Computed values

With HSE06 on r2SCAN+rVV10 geometries, we obtain for HfO2 in the polar orthorhombic Pca2_1 structure with Gd replacing 12.5% and Ge replacing 6.25% of the cations, charge-balanced by vacancies on 3.12% of the O sites (cell relaxed to zero stress, single Hf26Gd4Ge2O62 SQS, lowest-energy polarization inversion path found with no imposed uniformity, 32 f.u.) (remark: 4f levels left out) a computed energy band gap (at the transition state) of 4.80 eV.

With r2SCAN, we obtain for the Shockley partial of 90° character in AlSb (F-43m) (Burgers vector 1/6⟨112⟩, line along ⟨110⟩, glide plane (111), core structure: glide set, with the double-period reconstruction, dipole array with cores 21 Å apart) (remark: not checked against measurements) a smallest bond angle in the aluminum-core dislocation structure of 91 deg, a maximum bond angle at the Al core of 136 deg, a (ΔV/V_bulk)_min of the atomic Voronoi cells at the Al core of -5.2 % and a most positive relative deviation of an atom's Voronoi cell volume from its bulk value at the Al core of 7.0 %.

With ωB97M-V/SMD//B3LYP-D4 with 12 explicit outer waters, we obtain for the ligand substitution [In(H2O)6]³⁺ + C6H4NO2⁻ → [In(C6H4NO2)(H2O)4]²⁺ + 2 H2O in water (ligand, in any protonation state: picolinate) (remark: this method missed its lab check; the method's mean absolute error on like measurements is 1.8 log units) a log10 of the complex formation constant at 25 °C of 10.1 and a standard-state reaction Gibbs free energy (25 °C) of -57.4 kJ/mol.

With transition-state theory on PBE0-D3(BJ), we obtain for the gas-phase reaction GeH3(NiPr2) → GeH2 + HNiPr2 (remark: not checked against measurements) a log10 of the first-order rate coefficient at the high-pressure limit, in s⁻¹, at 200 °C of -9.3, a log10 of the first-order rate coefficient at the high-pressure limit, in s⁻¹, at 300 °C of -5.4 and a log10 of the first-order rate coefficient at the high-pressure limit, in s⁻¹, at 400 °C of -2.6.

With PBE0-D3(BJ)//ωB97X-D3(BJ), we obtain for the gas-phase dissociative ionization e⁻ + CuCp(NH3) → Cu(NH3) + Cp⁺ + 2 e⁻ (remark: not checked against measurements) an Eth (thermochemical, 0 K) of 11.34 eV.

Calculations on the gas-phase dissociative ionization e⁻ + EtPO3H2 → CH3CHP(O)(OH)2⁺ (rearranged) + H + 2 e⁻ (parent molecule: ethylphosphonic acid) with r2SCAN-D4//ωB97X-D3(BJ) (remark: not checked against measurements) yield an Eth (thermochemical, 0 K) of 10.55 eV.

Calculations on an O atom (bonded to 1 In, 1 Ga and 2 Zn; 2.77 Å from the defect) at an O vacancy holding two H (charge 0; as two H on metals; the missing O was bonded to 2 In and 1 Ga; nearest metals Ga at 1.8 Å, In at 2.3 Å, In at 2.4 Å, Ga at 3.2 Å and Ga at 3.4 Å) in amorphous InGaZnO4 of low density (5.24 g/cm³) with HSE06 on r2SCAN geometries (remark: such values missed their lab check; a learned potential made the glass) yield a ¹⁷O quadrupolar coupling constant C_Q of 4.93 MHz.

With one-shot HSE06 on r2SCAN+rVV10 orbitals and geometries, we obtain for an isolated slab with 6 metal-atom layers built from bulk P21/c Hf0.5Zr0.5O2 in the (001) orientation (alternately stacked Hf and Zr planes, 2 F replacing one O at a coverage of 2 substitution(s) per 27 Å² cell on each face) (remark: not checked against measurements) a surface formation energy (mean of both faces, relative to the crystal and free HF and H2O at 0 K) of -0.97 J/m², an E_rel w.r.t. bulk monoclinic P21/c, HF(g) and H2O(g) at 0 K of -268.3 meV per cation, an E_rel of the parent crystal (reference: bulk monoclinic P21/c) of 0.1 meV per cation, an oxygen-to-fluorine substitution energy of the bare film per O replaced by 2 F (reactant HF, byproduct H2O, negative if favorable) of -2.086 eV and a change in ionization potential relative to the bare film (from the bulk VBM, averaged over both surfaces) of 1.75 eV.